Calculated properties

P4/nmm LaCuOS(001) on Fd-3m Ge(100) / r2SCAN+rVV10 with HSE06 band edges / VBM of the film relative to the substrate -0.770 eV / CBM of the film relative to the substrate 1.42 eV
cubic C (100) on top of cubic Cs2PtCl6 (100), lattice match 2 / r2SCAN+rVV10 with HSE06 band edges / VBM of the film relative to the substrate -0.181 eV / CBM of the film relative to the substrate 1.97 eV
SrTiO$_3$(100) (Pm$\bar{3}$m) on SrMoO$_4$(001) (I4$_1$/a) / r2SCAN+rVV10 with HSE06 band edges / VBM of the film relative to the substrate 2.01 eV / CBM of the film relative to the substrate 0.165 eV
I4/mmm Na3PaF8(112) on Fd-3m Si(111), fit 2 / r2SCAN+rVV10 with HSE06 band edges / VBM of the film relative to the substrate -5.01 eV / CBM of the film relative to the substrate 0.187 eV
Pn-3m Cu2O(111) on P63/mmc K3Sb(0001) / r2SCAN+rVV10 with HSE06 band edges / VBM of the film relative to the substrate 0.0758 eV / CBM of the film relative to the substrate 1.16 eV
K$_2$S$_3$(110) (Cmc2$_1$) on GeTe(111) (Fm$\bar{3}$m) / r2SCAN+rVV10 with HSE06 band edges / VBM of the film relative to the substrate -1.00 eV / CBM of the film relative to the substrate 1.08 eV
CsF(100) (Fm$\bar{3}$m) on BaSe$_3$(100) (P$\bar{4}$2$_1$m) / r2SCAN+rVV10 with HSE06 band edges / VBM of the film relative to the substrate -1.15 eV / CBM of the film relative to the substrate 4.33 eV
K$_2$Te(111) (Fm$\bar{3}$m) on Cr$_2$O$_3$(0001) (R$\bar{3}$c) / r2SCAN+rVV10 with HSE06 band edges / VBM of the film relative to the substrate 2.60 eV / CBM of the film relative to the substrate 0.840 eV